Crystal; Space group; Theory; Result
Br6InPb2Tl; R3; hybrid DFT (HSE06); calculated energy gap 3.32 eV
AgBr6NaSb; P312; r²SCAN+rVV10; "NN Sb–Br separation 2.71 Å; NN Ag–Br separation 2.82 Å; NN Na–Br separation 2.95 Å"